compound & symmetry & system & method & result \\
\hline
hafnium zirconium tantalum silicide HfZrTa$_2$Si$_2$ & - & thin film exposing the (100) face, approximately 8 Å thick, with V on the outermost Ta sites & GGA-PBEsol & average nearest-neighbor distance ⟨d$_{NN}$⟩ 2.665 Å; thickness between the outermost atoms 5.807 Å; substituent–host NN distance in the slab 2.600 Å \\
cubic calcium tungsten fluoride CaWF$_6$ & Fm$\bar{3}$m, cubic & (110)-oriented surface, thickness t = 8.9 Å & r²SCAN & average nearest-neighbor distance ⟨d$_{NN}$⟩ 1.992 Å; separation of the film's two opposite outermost atomic planes 8.344 Å; min. internuclear distance 1.870 Å \\
trigonal zirconium titanium platinum silicide ZrTi$_2$Pt$_3$Si$_3$ & P3m1, trigonal & (11$\bar{2}$0)-oriented surface, thickness t = 8.4 Å & r²SCAN & average nearest-neighbor distance ⟨d$_{NN}$⟩ 2.481 Å; separation of the film's two opposite outermost atomic planes 6.640 Å; min. internuclear distance 2.390 Å \\
Al2Si2O7 & - & (010) film, about 12 Å thick (on the ordered crystal's own axes), with Sc for the outermost Al & GGA-PBEsol & average nearest-neighbor distance ⟨d$_{NN}$⟩ 1.682 Å; thickness between the outermost atoms 11.22 Å; substituent–host NN distance in the slab 1.958 Å \\
MgAgCu2 & - & (100) film, about 10 Å thick ({110} on the underlying tetragonal axes), with In for the outermost Ag & GGA-PBEsol & average nearest-neighbor distance ⟨d$_{NN}$⟩ 2.643 Å; thickness between the outermost atoms 8.321 Å; substituent–host NN distance in the slab 2.710 Å \\
Ti6Ni7 & R-3m & (10-11) surface, 8.1 Å film & r²SCAN & average nearest-neighbor distance ⟨d$_{NN}$⟩ 2.451 Å; separation of the film's two opposite outermost atomic planes 7.430 Å; min. internuclear distance 2.337 Å \\
orthorhombic Mg$_3$Pd$_3$Ga$_2$ intermetallic & Cmcm, orthorhombic & (110)-oriented surface, thickness t = 7.7 Å & r²SCAN & average nearest-neighbor distance ⟨d$_{NN}$⟩ 2.564 Å; separation of the film's two opposite outermost atomic planes 6.800 Å; min. internuclear distance 2.432 Å \\
CsNaZnS2 & - & (001) film, about 8 Å thick (on the ordered crystal's own axes), with Se for the outermost S & GGA-PBEsol & average nearest-neighbor distance ⟨d$_{NN}$⟩ 2.623 Å; thickness between the outermost atoms 7.582 Å; substituent–host NN distance in the slab 2.289 Å \\
tetragonal Rh$_2$AgZn$_3$ intermetallic & P4/mmm, tetragonal & (110)-oriented surface, thickness t = 8.6 Å & r²SCAN & average nearest-neighbor distance ⟨d$_{NN}$⟩ 2.564 Å; separation of the film's two opposite outermost atomic planes 6.723 Å; min. internuclear distance 2.493 Å \\
tetragonal Mg$_3$PtAu$_2$ intermetallic & P4/mmm, tetragonal & (101)-oriented surface, thickness t = 6.0 Å & r²SCAN & average nearest-neighbor distance ⟨d$_{NN}$⟩ 2.690 Å; separation of the film's two opposite outermost atomic planes 5.291 Å; min. internuclear distance 2.620 Å \\
monoclinic copper indium antimonide Cu$_2$In$_2$Sb & C2/m, monoclinic & (100)-oriented surface, thickness t = 8.6 Å & GGA-PBEsol & average nearest-neighbor distance ⟨d$_{NN}$⟩ 2.643 Å; separation of the film's two opposite outermost atomic planes 7.067 Å; min. internuclear distance 2.461 Å \\
intermetallic TbPd2Sn & - & (110) thin film, ≈10 Å thick, Sn → Pb substitution at the outermost Sn sites & GGA-PBEsol & average nearest-neighbor distance ⟨d$_{NN}$⟩ 2.808 Å; thickness between the outermost atoms 7.673 Å; substituent–host NN distance in the slab 2.887 Å \\
Al5P2Sb3 & Imm2 & (100) surface, 4.2 Å film & HSE & average nearest-neighbor distance ⟨d$_{NN}$⟩ 2.424 Å; separation of the film's two opposite outermost atomic planes 3.110 Å; min. internuclear distance 2.288 Å \\
tetragonal CeRh$_2$B$_2$C & I4/mmm, tetragonal & (100)-oriented surface, thickness t = 5.7 Å & r²SCAN & average nearest-neighbor distance ⟨d$_{NN}$⟩ 1.897 Å; separation of the film's two opposite outermost atomic planes 3.795 Å; min. internuclear distance 1.461 Å \\
orthorhombic yttrium nickel germanide YNiGe$_3$ & Cmmm, orthorhombic & (100)-oriented surface, thickness t = 4.0 Å & r²SCAN & average nearest-neighbor distance ⟨d$_{NN}$⟩ 2.467 Å; separation of the film's two opposite outermost atomic planes 2.284 Å; min. internuclear distance 2.326 Å \\
V3AsN & Cmcm & (110) surface, 11.7 Å film & r²SCAN & average nearest-neighbor distance ⟨d$_{NN}$⟩ 2.036 Å; separation of the film's two opposite outermost atomic planes 11.11 Å; min. internuclear distance 1.850 Å \\
trigonal PdCuSn$_2$ intermetallic & P$\bar{3}$m1, trigonal & (11$\bar{2}$0)-oriented surface, thickness t = 4.1 Å & r²SCAN & average nearest-neighbor distance ⟨d$_{NN}$⟩ 2.629 Å; separation of the film's two opposite outermost atomic planes 2.873 Å; min. internuclear distance 2.618 Å \\
tetragonal barium nickel germanide BaNiGe & P4/nmm, tetragonal & (100)-oriented surface, thickness t = 10.3 Å & r²SCAN & average nearest-neighbor distance ⟨d$_{NN}$⟩ 2.601 Å; separation of the film's two opposite outermost atomic planes 8.675 Å; min. internuclear distance 2.282 Å \\
monoclinic radium nitride RaN$_2$ & C2/c, monoclinic & (010)-oriented surface, thickness t = 8.9 Å & r²SCAN & average nearest-neighbor distance ⟨d$_{NN}$⟩ 1.734 Å; separation of the film's two opposite outermost atomic planes 7.541 Å; min. internuclear distance 1.199 Å \\
monoclinic chromium manganese selenide CrMnSe$_4$ & P2/m, monoclinic & ultrathin sheet, 2-layer-thick film & r2SCAN+rVV10 & average nearest-neighbor distance ⟨d$_{NN}$⟩ 2.472 Å; thickness between the outermost atoms 8.737 Å; mean interlayer spacing ⟨d⟩ 5.821 Å \\
orthorhombic cesium gallium bromide CsGaBr$_4$ & Pnma, orthorhombic & (100)-oriented surface, thickness t = 18.2 Å & r²SCAN & average nearest-neighbor distance ⟨d$_{NN}$⟩ 2.566 Å; separation of the film's two opposite outermost atomic planes 16.96 Å; min. internuclear distance 2.320 Å \\
Y5RuCu4 & P4/mmm & (110) surface, 9.6 Å film & r²SCAN & average nearest-neighbor distance ⟨d$_{NN}$⟩ 2.818 Å; separation of the film's two opposite outermost atomic planes 7.553 Å; min. internuclear distance 2.760 Å \\
orthorhombic Co$_4$PdNi intermetallic & Amm2, orthorhombic & (110)-oriented surface, thickness t = 4.3 Å & GGA-PBEsol & average nearest-neighbor distance ⟨d$_{NN}$⟩ 2.339 Å; separation of the film's two opposite outermost atomic planes 3.154 Å; min. internuclear distance 2.288 Å \\
Ti3CoSi2 & Pnnm & (100) surface, 12.6 Å film & r²SCAN & average nearest-neighbor distance ⟨d$_{NN}$⟩ 2.410 Å; separation of the film's two opposite outermost atomic planes 12.01 Å; min. internuclear distance 2.267 Å \\